Computed values

According to r2SCAN+D4, a 2D slab of Ga1 S1 Se1 Tl1 (remark: doubtful) has an ionization potential of 5.17 eV.

At the r2SCAN+rVV10 level, a 2D slab of S5 Se1 Ti1 W2 (remark: doubtful) shows an ionization potential of 6.10 eV.

According to MS2, a 2D slab of Ga1 N1 has an ionization potential of 5.50 eV.

At the HSE06 hybrid DFT level, a 2D slab of Ge1 Se1 (+1% in-plane uniaxial strain perpendicular to the shortest lattice vector) shows an ionization potential of 4.42 eV.

At the DFT-LDA level, a sheet of Sc2Se2Te (remark: doubtful) shows an ionization potential of 5.47 eV.

At the HSE06@PBE level, a 2D slab of As1 P1 shows an ionization potential of 4.79 eV.

At the revTPSS level, a 2D slab of Cl3 Cr1 shows an ionization potential of 7.12 eV.

At the HSE06 hybrid DFT level, a sheet of PbO (+0.5% biaxial strain in its plane) shows an ionization potential of 5.15 eV.

At the HSE06+D4 level, a sheet of BiInS3 (on the lattice of BiInSe3) (remark: doubtful) shows an ionization potential of 6.83 eV.

According to DFT-LDA, a sheet of SnZnSSe (remark: doubtful) has an ionization potential of 5.05 eV.

According to HSE06@PBE, a 2D slab of Hf3 Se5 Te1 has an ionization potential of 5.71 eV.

At the DFT (PBE) level, a 2D slab of In1 Te1 (in-plane ε_xx = ε_yy = -1%) shows an ionization potential of 5.46 eV.

According to DFT (PBEsol), a 2D slab of O6 S1 Sn3 has an ionization potential of 5.71 eV.

At the DFT-LDA level, a 2D slab of Sb2 Te3 (in-plane ε_xx = ε_yy = +1.5%) shows an ionization potential of 5.25 eV.

At the revPBE+D3(BJ) level, a 2D slab of Bi2 La2 O2 S1 Se3 (remark: doubtful) shows an ionization potential of 5.10 eV.

At the DFT-LDA level, a 2D slab of Ge1 S3 Se3 Sn2 (remark: doubtful) shows an ionization potential of 6.35 eV.